At the transition-state theory on HSE06-D3(BJ)//r2SCAN+rVV10 level, the reaction O-H* + Mo(MeCp)(CO)2(NO) → O-Mo(CO)2(NO)* + MeCpH (Mo(MeCp)(CO)2(NO) = dicarbonyl(methylcyclopentadienyl)(nitrosyl)molybdenum) at a full inhibitor layer of (dimethylamino)trimethylsilane (bound by SiMe3(NMe2) + H* → SiC3H9* + C2H7N; 2.8 per nm²), less one molecule per cell, on amorphous SiO2 surface with an OH density of 4.1 nm⁻² (supercell area 1.45 nm², p_gas = 10 Pa) (remark: not checked against measurements; from a constrained structure, not a true saddle; one patch of a glass that a learned potential made; the slab has a lower form; with estimated vibrations) shows an Ea(from adsorbed state, 250 °C) in the Arrhenius rate law of 1.33 eV, a log10(k/s⁻¹) from the adsorbed state at 250 °C of 0.0 and a log10 of the reaction probability at 250 °C of -11.3.

At the optB88-vdW//r2SCAN+rVV10 level, the reaction Hf(MeCp)2Me(OMe) → Hf(MeCp)2(OMe)* + Me* (Hf(MeCp)2Me(OMe) = methoxo(methyl)bis(methylcyclopentadienyl)hafnium) on Ru(0001), with a full layer of H in fcc hollows (1.01 nm² cell) (remark: not checked against measurements) shows an E(adsorbed products) − E(separated reactants) of -0.43 eV.

According to transition-state theory on ωB97M-V//r2SCAN+rVV10, the reaction [C4H9S]* + Hf(NO3)4 → NO3* + [C4H9S]Hf(NO3)3 at a full inhibitor layer of butanethiol (bound by BuSH + OH* → C4H9S* + H2O; 3.3 per nm²), less one molecule per cell, on amorphous HfO2 with 6.7 OH per nm² (1.19 nm² cell, gas at 10 Pa) (remark: not checked against measurements; no saddle was found; one patch of a glass that a learned potential made; the products lie above the transition state; with estimated vibrations) has a base-10 logarithm of the per-site net rate in s⁻¹ at 150 °C, assuming no competing reactions of -11.4, a base-10 logarithm of the per-site net rate in s⁻¹ at 250 °C, assuming no competing reactions of -5.3 and a base-10 logarithm of the per-site net rate in s⁻¹ at 350 °C, assuming no competing reactions of -2.5.

At the rev-vdW-DF2//r2SCAN+rVV10 level, the reaction Ru(EtCp)(NC4H4) → C11H12NRu* + H* (by C-H scission, on the surface's metal atoms; Ru(EtCp)(NC4H4) = (ethylcyclopentadienyl)(pyrrolyl)ruthenium) at a full inhibitor layer of butanethiol (bound by BuSH → C4H9S* + ½ H2; 5.6 per nm²), less one molecule per cell, on TiN(100) (clean surface) (1.78 nm² surface unit cell) (remark: not checked against measurements; from a constrained structure, not a true saddle; the reference layer relaxed to a lower form) shows a ΔETS (vs. separated reactants) of 4.14 eV, an energy barrier with respect to the adsorbed state of 4.62 eV and a shift of the transition-state energy by the inhibitor, inhibited less uninhibited surface, each at its best site of 4.42 eV.

At the transition-state theory on optB88-vdW//r2SCAN+rVV10 level, the reaction [C5H14NSi]* + Ta(NtBu)(NMe2)3 → NMe2* + [C5H14NSi]Ta(NtBu)(NMe2)2* (Ta(NtBu)(NMe2)3 = (tert-butylimido)tris(dimethylamido)tantalum) at a full inhibitor layer of (dimethylamino)trimethylsilane (bound by SiMe3(NMe2) → SiC5H14N* + ½ H2; 2.0 per nm²) on Mo(110) (clean surface) (supercell area 1.54 nm², p_gas = 10 Pa) (remark: not checked against measurements; an unconfirmed saddle; with estimated vibrations) shows a log10(k/s⁻¹) from the adsorbed state at 250 °C of -11.2.

According to transition-state theory on HSE06-D3(BJ)//r2SCAN+rVV10, the reaction O-[C3H9Si]* + HfCl4 → O-HfCl3* + [C3H9Si]Cl at a full inhibitor layer of (dimethylamino)trimethylsilane (bound by SiMe3(NMe2) + H* → SiC3H9* + C2H7N; 3.3 per nm²), less one molecule per cell, on Si0.5Ge0.5(100), with OH on each dimer's Si and H on its Ge, on alternate sides of the row (1.22 nm² cell, gas at 10 Pa) (remark: not checked against measurements; one random arrangement of the alloy; with estimated vibrations) has a log10(k/s⁻¹) from the adsorbed state at 250 °C of -9.3.

At the rev-vdW-DF2//r2SCAN+rVV10 level, the reaction [C4H3S]* + Ru(tmm)(CO)3 → [C4H3S]Ru(tmm)(CO)2* + CO (Ru(tmm)(CO)3 = tricarbonyl(trimethylenemethane)ruthenium) at a full inhibitor layer of thiophene (bound by thiophene → C4H3S* + ½ H2; 4.7 per nm²), less one molecule per cell, on Cu(111) (clean surface) (1.48 nm² surface unit cell) (remark: not checked against measurements) shows an E(adsorbed products) − E(separated reactants) of 0.88 eV.

According to transition-state theory on optB88-vdW//r2SCAN+rVV10, the reaction Hf(NMe2)4 → Hf(NMe2)3* + NMe2* (Hf(NMe2)4 = tetrakis(dimethylamido)hafnium) at a full inhibitor layer of imidazole (bound by imidazole → C3H3N2* + ½ H2; 6.1 per nm²), less one molecule per cell, on W(110) (clean surface) (supercell area 1.48 nm², p_gas = 10 Pa) (remark: not checked against measurements; the inhibitors move aside, over an unknown barrier; with estimated vibrations) has a log10(k/s⁻¹) from the adsorbed state at 250 °C of -21.7.

According to transition-state theory on HSE06-D3(BJ)//r2SCAN+rVV10, H2 adsorbed on Si(100)-(2×1), with one H on each dimer atom, carrying the product of MoOCl4 → MoOCl3* + Cl* (opening one of the surface's Si-Si bonds) (supercell area 1.18 nm², p_gas = 10 Pa) (remark: not checked against measurements; the precursor's own reaction is doubtful) has a log10(equilibrium coverage) of the molecularly adsorbed species at 250 °C, as a fraction of sites and with reactions neglected of -7.5.

According to transition-state theory on r2SCAN+rVV10, tricarbonyl(2,3-dimethylbutadiene)ruthenium adsorbed on a-Si3N4 surface at coverages of 4.3 nm⁻² for F and 4.3 nm⁻² for NH (1.16 nm² surface unit cell) (remark: not checked against measurements; one patch of a glass that a learned potential made; the slab has a lower form) has an activation energy for molecular desorption from the Arrhenius equation at 250 °C of 0.69 eV, a log10 of the prefactor of molecular desorption in s⁻¹ at 250 °C of 17.9, a log10 of the molecular desorption rate constant in s⁻¹ at 150 °C of 9.7, a log10 of the molecular desorption rate constant in s⁻¹ at 250 °C of 11.3, a log10 of the molecular desorption rate constant in s⁻¹ at 350 °C of 12.4 and a log10 of the molecular desorption rate constant in s⁻¹ at 450 °C of 13.1.

According to r2SCAN+rVV10, the reaction Ru(acac)2* + H2 → RuH(acac)* + Hacac on amorphous MoO3 with 4.1 OH per nm² (a model of molybdenum's native oxide), carrying the product of O-H* + Ru(acac)3 → O-Ru(acac)2* + Hacac (1.46 nm² surface unit cell) (remark: not checked against measurements; one patch of a glass that a learned potential made; the precursor's own reaction is doubtful) has an energy barrier with respect to the adsorbed state of 1.43 eV, a ΔETS (vs. separated reactants) of 1.36 eV, an E(adsorbed products) − E(separated reactants) of 0.00 eV, an energy of the separated products relative to the separated reactants of 2.08 eV and a reaction energy for desorption of the gaseous product of 2.07 eV.

At the r2SCAN+rVV10 level, the reaction MoCl5 → MoCl4* + Cl* at a full inhibitor layer of acetylacetone (enol) (bound by Hacac + OH* → C5H7O2* + H2O; 2.5 per nm²), less one molecule per cell, on disordered RuO2 layer on Ru(0001), with 3.8 OH per nm² (a model of ruthenium's native oxide) (1.57 nm² cell) (remark: one patch of a glass that a learned potential made) shows a transition-state Bader charge of the reacting Ru atom of 1.34 e, a transition-state Bader charge of the reacting Mo atom of 2.21 e and a transition-state Bader charge of the reacting Cl atom of -0.47 e.